DFT results

## GeSiTe<sub>2</sub> (space group R3m)
r2SCAN results
net magnetic moment μ: 0.00 Bohr magnetons per atom

## Na<sub>3</sub>O<sub>12</sub>Sc<sub>2</sub>V<sub>3</sub> (space group Ia-3d)
r2SCAN+U results
net magnetic moment μ: 0.00 Bohr magnetons per atom